Computed values

a-HfO<sub>2</sub> on monolayer WSe<sub>2</sub>, Se vacancy with added 2 H (charge 0; 2.0 Å into the monolayer WSe2 from the interface; nearest its centre are H at 0.9 Å, H at 1.0 Å and W at 2.3 Å) in a stack; PBEsol on HSE06+D3(BJ) geometries (remark: atoms' shifts narrowly missed their lab check; one small model of the interface); initial-state W 4f binding-energy shift caused by the defect (mean over 2 atoms 2.3 Å from the defect's centre) 0.07 eV; initial-state W 4f binding-energy shift caused by the defect (one atom 2.4 Å from the defect's centre) -0.43 eV; initial-state Se 3d binding-energy shift caused by the defect (one atom 3.0 Å from the defect's centre) -0.02 eV; initial-state Se 3d binding-energy shift caused by the defect (one atom 3.2 Å from the defect's centre) -0.05 eV; initial-state Se 3d binding-energy shift caused by the defect (mean over 3 atoms 3.3 Å from the defect's centre, the lower in value of 2 sorts there) -0.05 eV; initial-state Se 3d binding-energy shift caused by the defect (one atom 3.3 Å from the defect's centre, the higher in value of 2 sorts there) 0.07 eV